Simulation summary

Formula  Functional  Interfacial energy [J m-2]
Mg2Er/AlN(000-1) metal-semiconductor junction  r²SCAN  1.23
V5Si3/Si(110) metal-semiconductor junction, with segregated S  r²SCAN  1.23
MgLa/ZnO(0001) metal-semiconductor junction  r²SCAN  -8.42
Zr2Rh on c-BN(110)  r²SCAN  2.57
Au3In/AlGaAs2(001) metal-semiconductor junction  r²SCAN  0.54
ZrNi2Si2/Si(111) metal-semiconductor junction  r²SCAN  1.33
AuCu3 on Ge(111)  r²SCAN  0.74
HfAl3 on AlN(000-1)  r²SCAN  1.75
Ti4P3/Ge(110) metal-semiconductor junction  r²SCAN  1.18
PtGe/ZnTe(001) metal-semiconductor junction  r²SCAN  0.92
ScRe2/α-Ga2O3(0001) metal-semiconductor junction  r²SCAN  -3.26
Ni4B3/ZnS(110) metal-semiconductor junction  r²SCAN  1.70
WP2/Ge(111) metal-semiconductor junction  r²SCAN  1.60
PtPb4 on 4H-SiC(000-1)  r²SCAN  1.43
Fe3Si/6H-SiC(0001) metal-semiconductor junction  r²SCAN  2.44
Mo3Ga on Si(111)  r²SCAN  0.85
NiSi/Cd2SeTe(001) metal-semiconductor junction  r²SCAN  1.40
CrB/SiGe(001) metal-semiconductor junction  r²SCAN  1.84
Zr5Si3 on InP(001)  r²SCAN  -0.38
YIn/CdZnTe2(110) metal-semiconductor junction  r²SCAN  -0.68
ScRh/AlGaN2(10-10) metal-semiconductor junction  r²SCAN  0.35
TiCu2Al on SiGe(110)  r²SCAN  1.02
α-FeSi2 on Si(110), with segregated Be  r²SCAN  1.18
MoIr/N-terminated diamond(111) metal-semiconductor junction  r²SCAN  5.20